PBE0@PBE predicts that tetragonal Al2GaInN4(100) in I-4 (9.0 Å film) has a calculated lowest direct bandgap of 2.270 eV.